{"compound": "pre-reaction complex of the gas-phase protolysis Ga(C₂H₅)(NH₂)₂ + NH₃ → Ga(NH₂)₃ + C₂H₆", "system": "multiplicity: singlet", "method": "r2SCAN-D4//ωB97X-D3(BJ)", "remark": "not checked against measurements", "enthalpy at 298 K with respect to the infinitely separated reactants [kJ/mol]": -58.9}
{"compound": "pre-reaction complex of the gas-phase protolysis AlCl₂F + HCl → AlCl₃ + HF", "system": "multiplicity: singlet", "method": "r2SCAN-D4//ωB97X-D3(BJ)", "remark": "not checked against measurements", "enthalpy at 298 K with respect to the infinitely separated reactants [kJ/mol]": -42.9}
{"compound": "reactant complex of the gas-phase ligand exchange Pt(CH3)3Cp + AlCl3 → Pt(CH3)3Cl + AlCpCl2", "system": "multiplicity: singlet", "method": "ωB97M-V//ωB97X-D3(BJ)", "remark": "not checked against measurements", "enthalpy at 298 K with respect to the infinitely separated reactants [kJ/mol]": -66.2}
{"compound": "intermediate species in the vapor-phase ligand exchange of AlH(C₂H₅)₂ with BH₃ producing AlH₂(C₂H₅) and BH₂CH₂CH₃", "system": "on the singlet surface, new bonds made with the old ones still present", "method": "PW6B95-D3(BJ)//ωB97X-D3(BJ)", "remark": "not checked against measurements", "enthalpy at 298 K with respect to the infinitely separated reactants [kJ/mol]": -155.3}